Computed values

LaHICl in P6_3mc, hexagonal; r2SCAN+rVV10; electron effective mass 4.30 m_e
Cu3P2Se8 in P-3m1, trigonal; r2SCAN+rVV10; electron effective mass 5.70 m_e
Cs5AuP2 in P6_3/mmc, hexagonal; r2SCAN+rVV10; electron effective mass 0.42 m_e
C10H7ClN4O7 in P-1, triclinic; r2SCAN+rVV10; electron effective mass 23.00 m_e
Zn2Mn(PO4)2 in P2_1/c, monoclinic; r2SCAN+U; electron effective mass 0.48 m_e
samarium gallium garnet (Sm3Ga5O12); DFT (r2SCAN); electron effective mass 0.35 m_e
C12H8FN2O2V in P-1, triclinic; r2SCAN+rVV10; electron effective mass 7.90 m_e
Ac2MgGeO6 in P4/mmm, tetragonal; DFT (r2SCAN); electron effective mass 0.48 m_e
RbLiNd2Mo4O16 in C2/c, monoclinic; DFT (r2SCAN); electron effective mass 15.00 m_e
SrBiO3 in C2/c, monoclinic; DFT (r2SCAN); electron effective mass 0.42 m_e
La3Al5S12 in Ia-3d, cubic; DFT (r2SCAN); electron effective mass 0.66 m_e
TeSe in P212121; r2SCAN+rVV10; electron effective mass 0.54 m_e